Simulation summary

CSi4 (space group C2/m, #12); r²SCAN; D_calc: 2.630 g/cm³; mean nearest-neighbor separation: 2.013 angstrom; cell parameter a: 11.87 angstrom; lattice constant b: 3.495 angstrom; cell parameter along the c axis: 8.742 angstrom; conventional unit cell angle β: 120.0 degrees
MgNb2Si2 (space group P4/mbm, #127); PBEsol; D_calc: 5.601 g/cm³; mean nearest-neighbor separation: 2.559 angstrom; cell parameter a: 6.770 angstrom; cell parameter along the c axis: 3.445 angstrom; average distance from the Nb site to its 6 nearest neighbors: 2.635 angstrom
BaCaFeO5Sr (space group Imm2, #44); r²SCAN; D_calc: 5.239 g/cm³; mean nearest-neighbor separation: 2.149 angstrom; cell parameter a: 3.794 angstrom; lattice constant b: 5.883 angstrom; cell parameter along the c axis: 11.38 angstrom; Sr–neighbour distance averaged over the 7 closest atoms: 2.504 angstrom
GaKSe2 (space group I4/mcm, #140); HSE06; D_calc: 4.126 g/cm³; mean nearest-neighbor separation: 2.647 angstrom; cell parameter a: 8.108 angstrom; cell parameter along the c axis: 6.534 angstrom; average distance from the Se site to its 2 nearest neighbors: 2.441 angstrom
Ba4CoFeO6 (space group C2/m, #12); r²SCAN; D_calc: 6.164 g/cm³; mean nearest-neighbor separation: 2.192 angstrom; cell parameter a: 5.594 angstrom; lattice constant b: 13.10 angstrom; cell parameter along the c axis: 5.593 angstrom; conventional unit cell angle β: 92.58 degrees
O8TiW2 (space group C2/m, #12); rVV10 (remark: doubtful); D_calc: 5.864 g/cm³; cell parameter along the c axis: 5.628 angstrom
MgHg4Te5 (space group R3m); r²SCAN; D_calc: 6.916 g/cm³; mean nearest-neighbor separation: 2.832 angstrom; cell parameter a: 4.641 angstrom; average distance from the Mg site to its 4 nearest neighbors: 2.808 angstrom
NiRhZr6 (space group Pm-3, #200); r²SCAN; D_calc: 7.471 g/cm³; mean nearest-neighbor separation: 2.756 angstrom; cell parameter a: 5.401 angstrom; average distance from the Zr site to its 14 nearest neighbors: 3.139 angstrom
AgScTe2 (space group P-4m2); r²SCAN; D_calc: 4.983 g/cm³; mean nearest-neighbor separation: 2.803 angstrom; cell parameter a: 4.606 angstrom; cell parameter along the c axis: 6.408 angstrom; average distance from the Sc site to its 4 nearest neighbors: 2.799 angstrom
Au2Mg3 (space group R-3m); r²SCAN; D_calc: 7.762 g/cm³; mean nearest-neighbor separation: 2.771 angstrom; cell parameter a: 3.271 angstrom; cell parameter along the c axis: 32.34 angstrom; average distance from the Mg site to its 12 nearest neighbors: 3.101 angstrom
Nb3CrC4 (space group Pm-3m), +2% biaxial strain in the (001) plane; r²SCAN; D_calc: 7.001 g/cm³; mean nearest-neighbor separation: 2.200 angstrom; minimum first-shell distance around Nb: 2.200 angstrom; longest Nb bond length in the first coordination shell: 2.259 angstrom; strain perpendicular to the (001) plane: -0.655 %
c-boron arsenide, +1.5% uniaxial strain along [001]; HSE06; D_calc: 5.193 g/cm³; mean nearest-neighbor separation: 2.073 angstrom; minimum first-shell distance around As: 2.073 angstrom; longest As bond length in the first coordination shell: 2.073 angstrom; ⟨ε⊥⟩: -0.275 %; vs experimental value: unstrained BAs (zincblende, F-43m): density 5.22 g/cm³ (300 K)